Compound	Space group	Functional	Result
SrCo3Si7	R-3c	DFT (r2SCAN)	absorptive part of the interband relative permittivity at 0.5 eV 18; absorptive part of the interband relative permittivity at 0.75 eV 17; absorptive part of the interband relative permittivity at 1 eV 15; absorptive part of the interband relative permittivity at 1.25 eV 23; absorptive part of the interband relative permittivity at 1.5 eV 22; absorptive part of the interband relative permittivity at 2 eV 21
lanthanum platinum silicide LaPt5Si2	Immm, orthorhombic	DFT (r2SCAN)	mean atoms-in-molecules (AIM) charge on La 1.71 e; mean atoms-in-molecules (AIM) charge on Pt -0.88 e; mean atoms-in-molecules (AIM) charge on Si 1.35 e
LaMo2SbO9	C2/c	DFT (r2SCAN)	conduction-band effective mass at 14° from the a axis 3.2 m_0; conduction-band effective mass at 14° from the normal to the (001) plane 3.7 m_0; electron effective mass along the b axis 6.3 m_0
C2H6CdCl2N10	P21/c, monoclinic	r2SCAN+rVV10	splitting of the top two valence bands 0.00 eV
YCu2In5 intermetallic	Immm, orthorhombic	DFT (r2SCAN)	average Bader volume of Y 19.9 Å^3; average Bader volume of Cu 18.1 Å^3; average Bader volume of In 23.4 Å^3
C6H10Cl2N4	P21/c, monoclinic	r2SCAN+rVV10	mh* along b 2.0 m_0; m*h (3° off [10−1]) 3.0 m_0; hole eff. mass (24° from bc-plane normal) 5.1 m_0
ytterbium tin iodide YbSnI4	P2/m, monoclinic	r2SCAN shifted to the HSE06 gap + SOC	calculated offset of the absorption onset above the band gap 0.01 eV; direct absorption onset at α = 10 μm⁻¹ 2.21 eV; direct-transition absorption coefficient α(589 nm) 3.3 per μm; ideal solar conversion efficiency of a 0.5 micron thick PV cell without phonon-assisted absorption 21.6 %
NaZnO	C2/m	DFT (r2SCAN)	ΔEf -1.20 eV per atom
Mg14ZnVO16	P4/mmm	r2SCAN+U shifted to the HSE06 gap	no(589 nm) 1.77; refractive index nc at 589 nm 1.78
SnBiSbO6	P-31c, trigonal	DFT (r2SCAN)	band gap pressure coefficient 12.3 meV/GPa; calculated dE_g/d ln V -1.70 eV; calculated hydrostatic deformation potential of the lowest direct gap (dE/d ln V) -1.48 eV; bulk modulus 138 GPa
Y2MgRu3 intermetallic	P63/mmc, hexagonal	DFT (r2SCAN)	plasma frequency 3.97 eV; square root of the mean-square Fermi velocity 3.81 ×10⁵ m/s; product of resistivity and mean free path 12.8 ×10⁻¹⁶ Ω m²; minimum plasma frequency 2.92 eV; maximum plasma frequency 4.40 eV; ρ0λ along the best axis 10.7 ×10⁻¹⁶ Ω m²
TaTlH2Cl8	P-1, triclinic	r2SCAN+rVV10	electric field gradient Vzz at H 2.16 ×10²¹ V/m²; asymmetry parameter η of the H EFG tensor 0.02; magnitude of the H quadrupole coupling constant 0.149 MHz; frequency of the uppermost H NQR line 0.113 MHz
ScZrFe2Si2C	Cm	DFT (r2SCAN)	average Bader volume of Sc 10.5 Å^3; average Bader volume of Zr 13.6 Å^3; average Bader volume of Fe 12.7 Å^3; average Bader volume of Si 17.0 Å^3; average Bader volume of C 12.0 Å^3
barium niobium oxide Ba4Nb2O9	P63/m, hexagonal	r2SCAN shifted to the HSE06 gap	refractive index extrapolated to infinite wavelength 1.95; ion-clamped dielectric constant 3.78; index of refraction n for 589 nm light 1.98; Δn (long-wavelength limit) 0.071; birefringence (λ = 589 nm) 0.078; V-number 35
CaAg4Al2 intermetallic	I4/mmm, tetragonal	DFT (r2SCAN)	energy width ΔE of the hyperbolic window 0.00 eV; mean imaginary part of the interband dielectric function from 800 to 2500 nm 38
alluaudite-type NaCdIn2P3O12	-	DFT (r2SCAN)	C44 40.4 GPa; C55 53.1 GPa; C66 27.2 GPa; C15 1.6 GPa; C25 -3.7 GPa; C35 -19.3 GPa
Sr4YMg5 intermetallic	P4/mmm, tetragonal	DFT (r2SCAN)	number of 4d electrons per yttrium atom in filled states 2.6; band center ε_4d − EF of occupied Y states -0.99 eV
RhZn3 intermetallic	Pm-3m, cubic	DFT (r2SCAN)	Rh–Zn nearest-neighbor distance 2.67 Å
Eu2Rh3Ga9	Cmcm	DFT (r2SCAN)	mean atoms-in-molecules (AIM) charge on Eu 1.26 e; mean atoms-in-molecules (AIM) charge on Rh -1.02 e; mean atoms-in-molecules (AIM) charge on Ga 0.06 e
BaPd4Au8 intermetallic	I4/mmm, tetragonal	DFT (r2SCAN)	color coordinate L* 76; a* coordinate in CIELAB color space 1; CIE b* 4; colour coordinate C* (CIELAB) 4
palladium indium selenide Pd8In2Se	P4/mmm, tetragonal	DFT (r2SCAN)	mean imaginary part of the interband dielectric function from 800 to 2500 nm 55
Mg8Pd2In intermetallic	C2/m, monoclinic	DFT (r2SCAN)	absorptive part of the interband relative permittivity at 0.5 eV 99; absorptive part of the interband relative permittivity at 0.75 eV 73; absorptive part of the interband relative permittivity at 1 eV 51; absorptive part of the interband relative permittivity at 1.25 eV 38; absorptive part of the interband relative permittivity at 1.5 eV 34; absorptive part of the interband relative permittivity at 2 eV 20
AgBF4Cl	P4/nmm, tetragonal	DFT (r2SCAN)	B–F nearest-neighbor distance 1.40 Å; Ag–F nearest-neighbor distance 2.32 Å; Ag–Cl nearest-neighbor distance 2.36 Å
Co2NiAl4	R-3m	DFT (r2SCAN)	C11 309 GPa; C12 97.6 GPa; C13 86.5 GPa; C33 275 GPa; C44 95.5 GPa; C14 3.5 GPa